Task: estimate the r²SCAN result for tetragonal ScFe2Pt9 (P4/mmm) (remark: not the ground state).
Answer: a-axis lattice constant 3.924 angstrom and c lattice constant 11.75 angstrom

Task: estimate the PET-OMAD-S (machine-learned potential) result for Be substituting for In in Pd3In (Pm-3m) (1 in 8).
Answer: substitutional energy 1.38 eV